Simulation summary

With r²SCAN+rVV10, we obtain for the reaction AsH2C(CH3)3(g) → AsHC(CH3)3* + H* (dissociative adsorption) at two neighbouring rebonded atoms at a step's foot (bare Si and bare Si) on otherwise hydrogen-terminated Si(001) 2x1 surface with rebonded SB-type steps (4.73 nm² supercell) a ΔZPE‡ (transition state minus adsorbed state) of -0.06 eV, a zero-point correction to E_TS, with the separated reactants as the zero of energy of -0.03 eV, a ZPE contribution to the adsorption energy of the precursor state before reaction of 0.02 eV and a ZPE correction to the reaction energy, separated reactants → product of 0.02 eV.
With r²SCAN+rVV10, we obtain for the reaction O-H* + Si2H6 → O-SiH3* + SiH4 (first ligand exchange) on hydroxylated (101) surface of α-cristobalite SiO₂, 4.9 OH nm⁻², all single silanols (1.63 nm² supercell) a ΔZPE‡ (transition state minus adsorbed state) of -0.08 eV, a zero-point correction to E_TS, with the separated reactants as the zero of energy of -0.05 eV, a ZPE contribution to the adsorption energy of the precursor state before reaction of 0.03 eV and a ZPE correction to the reaction energy, separated reactants → separated products of -0.04 eV.
Calculations on the reaction Ge2H6(g) → GeH3* + GeH3* (dissociative adsorption; GeH3 goes to the Si atom and GeH3 to the Ge atom) at the two atoms of one dimer (bare Si and bare Ge) on otherwise H-terminated Si(001)-(2×1) (2.36 nm² supercell) with r²SCAN+rVV10 yield a ΔZPE‡ (transition state minus adsorbed state) of -0.06 eV, a zero-point correction to E_TS, with the separated reactants as the zero of energy of -0.04 eV and a ZPE contribution to the adsorption energy of the precursor state before reaction of 0.02 eV.